DFT results

O2* → 2 O* on CH2CHCH2-precovered Rh(111) (2.0 CH2CHCH2/nm²), supercell area of 1.01 nm²
functional: RPBE//rev-vdW-DF2
remark: any barrier to entering the layer is left out
transition-state energy referenced to the vapor-phase reactant: -0.86 eV

reaction Mo(PhEt)2* → Mo(cyclo[C(CHCH3)CHCHCHCHCH])(PhEt)* + H* on Mo(110) precovered with 9.1 NH per nm², 1.75 nm² cell, PhEt: ethylbenzene
functional: rev-vdW-DF2
remark: this method missed its lab check on clean surfaces' barriers; the layer rearranges into a higher form than its reference, and a lower one may exist; any barrier to entering the layer is left out
transition-state energy referenced to the vapor-phase reactant: -0.37 eV